According to r²SCAN+rVV10, vanadium substituting for lead in CaPbF₆ (calcium hexafluoroplumbate) (space group Fm3̄m) (1 out of 4) has a net magnetic moment of the simulation cell (spin only) of 1 μB and a largest on-site spin moment of 0.884 μB.
According to DFT (LDA), Co_Zn in chalcopyrite zinc silicon phosphide (1 out of 8) has a net magnetic moment of the simulation cell (spin only) of 3 μB and a largest on-site spin moment of 1.741 μB.
At the DFT-r2SCAN level, Fe_Ge in α-quartz germanium dioxide (space group P3₁21) (1 out of 9) shows a net magnetic moment of the simulation cell (spin only) of 4 μB and a largest on-site spin moment of 3.091 μB.
According to DFT-HSE06, neutral V_Si (site 3 of 7) in Sn₅Si₇ (space group Pmm2) (24-atom supercell) (remark: doubtful: the moment doesn't fit the electron count, so bands are partly filled on this k-mesh) has a net magnetic moment of the simulation cell (spin only) of 0.750 μB and a largest on-site spin moment of 0.060 μB.
According to DFT-r2SCAN, neutral V_O (next to 2 Nb and 1 Ti) in HfNb₂TiO₈ (space group C2) (36-atom supercell) (remark: doubtful) has a net magnetic moment of the simulation cell (spin only) of 1.912 μB.
At the BEEF-vdW level, In_Si in Cs₂SiF₆ (cesium hexafluorosilicate) (space group Fm3̄m) (1 out of 4) shows a net magnetic moment of the simulation cell (spin only) of 0.997 μB and a largest on-site spin moment of 0.107 μB.
According to DFT-r2SCAN, As_Si (site 2 of 5) in GeSi₅ (space group P6̄m2) (1 out of 40) (remark: doubtful: the moment doesn't fit the electron count, so bands are partly filled on this k-mesh) has a net magnetic moment of the simulation cell (spin only) of 0.742 μB and a largest on-site spin moment of 0.033 μB.
At the MS-PBEl level, N_O (site 8 of 9) in Al₂O₃ (alumina) (space group Pm) (1 out of 18) shows a net magnetic moment of the simulation cell (spin only) of 1 μB and a largest on-site spin moment of 0.551 μB.
According to r²SCAN+rVV10, neutral Cᵢ in Ge₅C (space group P3̄m1) (36-atom supercell) (remark: doubtful: the moment doesn't fit the electron count, so bands are partly filled on this k-mesh) has a net magnetic moment of the simulation cell (spin only) of 0.625 μB and a largest on-site spin moment of 0.315 μB.
According to r²SCAN+D4, F_O in Cs₂RbOCl (space group Cmcm) (1 out of 6) (remark: doubtful: the moment doesn't fit the electron count, so bands are partly filled on this k-mesh) has a net magnetic moment of the simulation cell (spin only) of 0.747 μB and a largest on-site spin moment of 0.008 μB.
According to DFT-PBEsol, neutral V_O (site 3 of 4) in MgZrNb₂O₈ (space group P2) (48-atom supercell) (remark: doubtful: two programs disagree under PBEsol) has a net magnetic moment of the simulation cell (spin only) of 2 μB.
At the DFT-r2SCAN level, P substituting for S in LaSF (space group P4/nmm) (1 in 8) shows a net magnetic moment of the simulation cell (spin only) of 1 μB and a largest on-site spin moment of 0.625 μB.
According to DFT-r2SCAN, V substituting for Si in ε-FeSi (space group P213) (1 in 16) (remark: doubtful: the moment doesn't fit the electron count, so bands are partly filled on this k-mesh) has a net magnetic moment of the simulation cell (spin only) of 15.85 μB and a largest on-site spin moment of 1.877 μB.
At the optB86b-vdW level, Cl_O (site 2 of 3) in α-BaZrP₂O₈ (space group C2/m) (1 out of 32) shows a net magnetic moment of the simulation cell (spin only) of 0.999 μB and a largest on-site spin moment of 0.311 μB.
According to DFT (LDA), Sb_Pt in a sheet of HfSnPtS₆ (1 out of 4) (remark: doubtful: the moment doesn't fit the electron count, so bands are partly filled on this k-mesh) has a net magnetic moment of the simulation cell (spin only) of 0.500 μB and a largest on-site spin moment of 0.068 μB.
According to DFT-r2SCAN, Rh_Si in HP3-silicon disulfide (1 out of 8) has a net magnetic moment of the simulation cell (spin only) of 0.999 μB and a largest on-site spin moment of 0.491 μB.
According to HISS, W_V in 1T-vanadium disulfide (1 out of 9) has a net magnetic moment of the simulation cell (spin only) of 10.26 μB and a largest on-site spin moment of 1.567 μB.
At the r²SCAN+D3(BJ) level, As substituting for S in Be2SSe (space group P-4m2) (25% As) (remark: doubtful) shows a net magnetic moment of the simulation cell (spin only) of 0.376 μB and a largest on-site spin moment of 0.102 μB.
According to r²SCAN+rVV10, Sc_Mo (site 4 of 5) in a sheet of Mo₅Se₈Te₂ (doped with 20% scandium) (remark: doubtful: the moment doesn't fit the electron count, so bands are partly filled on this k-mesh) has a net magnetic moment of the simulation cell (spin only) of 1.284 μB and a largest on-site spin moment of 0.760 μB.
According to optB88-vdW, neutral Hᵢ in BaTiN₂ (space group P4/nmm) (32-atom supercell) (remark: doubtful) has a net magnetic moment of the simulation cell (spin only) of 0.184 μB and a largest on-site spin moment of 0.024 μB.
According to DFT-r2SCAN, B substituting for C in Sc2C3N6 (space group R-3c) (1 in 12) has a net magnetic moment of the simulation cell (spin only) of 1 μB and a largest on-site spin moment of 0.238 μB.
According to DFT-r2SCAN, neutral V_P (site 2 of 6) in In₆AlP₆As (space group R3m) (42-atom supercell) (remark: doubtful) has a net magnetic moment of the simulation cell (spin only) of 0.333 μB and a largest on-site spin moment of 0.035 μB.
At the PBEsol+D3(BJ) level, Sb_Si in Ag₂ZnSiS₄ (space group Pc) (1 out of 4) shows a net magnetic moment of the simulation cell (spin only) of 0.924 μB and a largest on-site spin moment of 0.129 μB.
At the mTASK level, neutral P_S (site 1 of 3) in Li₃PS₄ (lithium thiophosphate) (space group Pmn2₁) (32-atom supercell) shows a net magnetic moment of the simulation cell (spin only) of 0.998 μB and a largest on-site spin moment of 0.395 μB.
According to DFT-r2SCAN, Li_Sn in pyrite-type tin dioxide (1 out of 16) has a net magnetic moment of the simulation cell (spin only) of 3 μB and a largest on-site spin moment of 0.382 μB.
According to DFT-HSE06, neutral Mn_Cu in SrCuMnSe₃ (space group P2₁/m) (24-atom supercell) has a net magnetic moment of the simulation cell (spin only) of 22 μB and a largest on-site spin moment of 4.432 μB.
According to BEEF-vdW, a neutral Pd-on-Cr antisite in CrPd9Cu2 (space group P4/mmm) (48-atom cell) (remark: not the ground state; doubtful) has a net magnetic moment of the simulation cell (spin only) of 8.65 μB.
According to DFT-PBEsol, Te_V in scheelite-type yttrium orthovanadate (1 out of 4) has a net magnetic moment of the simulation cell (spin only) of 1 μB and a largest on-site spin moment of 0.192 μB.
At the DFT-PBEsol level, La_Ta in wolframite indium tantalate (space group P2/c) (1 out of 4) shows a net magnetic moment of the simulation cell (spin only) of 2 μB and a largest on-site spin moment of 0.307 μB.
At the DFT-r2SCAN level, Bi substituting for Ge in ZrGeO4 (space group C2/c) (1 in 4) shows a net magnetic moment of the simulation cell (spin only) of 1 μB and a largest on-site spin moment of 0.184 μB.
According to SCAN+rVV10, Pb substituting for Ga (site 1 of 3) in GaAlAs2 (space group P3m1) (1 in 12) (remark: doubtful: the moment doesn't fit the electron count, so bands are partly filled on this k-mesh) has a net magnetic moment of the simulation cell (spin only) of 0.776 μB and a largest on-site spin moment of 0.066 μB.
At the DFT-PBEsol level, neutral V_In in K₃InBr₄ (space group I4/mmm) (32-atom supercell) (remark: doubtful: the moment doesn't fit the electron count, so bands are partly filled on this k-mesh) shows a net magnetic moment of the simulation cell (spin only) of 0.522 μB and a largest on-site spin moment of 0.183 μB.